Simulation summary

r²SCAN gives VMo2S4 (C2/m) (remark: has imaginary modes; without LO-TO splitting) a highest zone-center phonon of 421 cm⁻¹.